Simulation summary

## Au3SbSeTe3 in R3m
DFT (r2SCAN) results
volume per atom: 27.1 Å³/atom

## ScAl3 in R-3m
DFT (LDA) results
volume per atom: 16.3 Å³/atom

## Al2Sr3O6 in I4/mmm
DFT (LDA) results
volume per atom: 12.4 Å³/atom

## ZnAg2Au in I-4m2
TM results
volume per atom: 16.1 Å³/atom